r2SCAN+rVV10 gives the initially bare β-Si$_{3}$N$_{4}$(10$\bar{1}$0) surface at an adsorbed H coverage of 4.5 nm⁻² (periodic surface cell, 1.32 nm² in area) (remark: a rebuilt layer, which a real surface needn't reach; from a provisional projection) a mean H-Si ICOHP (added H bonded to 1 Si) of -6.32 eV and a mean H-Si bond order ICOBI (added H bonded to 1 Si) of 0.85.